{"formula": "BaZrS3", "sg": "C2/m", "xc": "DFT (r2SCAN)", "remark": "without LO-TO splitting", "ω_max(Γ) [cm^-1]": 366}
{"formula": "BaSrFe2O6", "sg": "Fm-3m", "xc": "DFT-PBEsol", "remark": "without LO-TO splitting", "ω_max(Γ) [cm^-1]": 516}
{"formula": "SrCaAu2Ga2", "sg": "P-3m1", "case": "+1.5% axial strain along [1-100] at fixed cross-section", "xc": "SevenNet-0 (machine-learned potential)", "remark": "without LO-TO splitting", "ω_max(Γ) [cm^-1]": 172}
{"formula": "B3As2Sb", "sg": "I-4m2", "case": "under an applied pressure of 5 GPa", "xc": "DFT (r2SCAN)", "remark": "without LO-TO splitting", "ω_max(Γ) [cm^-1]": 723}
{"formula": "Ta2AgAl", "sg": "I4/mmm", "xc": "DFT-PBEsol", "remark": "without LO-TO splitting", "ω_max(Γ) [cm^-1]": 297}
{"formula": "ordered Sn0.125Si0.875", "sg": "Cm", "case": "ε_biax = +1.6% in the (001) plane", "xc": "hybrid DFT (HSE06)", "remark": "without LO-TO splitting", "ω_max(Γ) [cm^-1]": 502}
{"formula": "Bi2ZrO5", "sg": "Cmc21", "case": "lattice fixed to that of Bi2TiO5", "xc": "PET-OMat-S (machine-learned potential)", "remark": "without LO-TO splitting", "ω_max(Γ) [cm^-1]": 775}
{"formula": "CdMnTe2", "sg": "Pmm2", "xc": "DFT (r2SCAN)", "remark": "not the ground state; without LO-TO splitting", "ω_max(Γ) [cm^-1]": 196}